At the hybrid DFT (HSE06) level, hexagonal tantalum disilicide (+2% [11-20] uniaxial strain) shows an electronic DOS in a window of about ±0.2 eV centered on the Fermi energy of 0.251 states/eV per atom. At the optB88-vdW level, Cd2PtSn (Cmc21, No. 36) shows an electronic DOS in a window of about ±0.2 eV centered on the Fermi energy of 0.352 states/eV per atom. According to DFT-LDA, Sc3Ir2Mg3 (P-62m) has an electronic DOS in a window of about ±0.2 eV centered on the Fermi energy of 0.684 states/eV per atom. At the HSE03 level, VTa8 (I4/mmm, No. 139) shows an electronic DOS in a window of about ±0.2 eV centered on the Fermi energy of 1.208 states/eV per atom.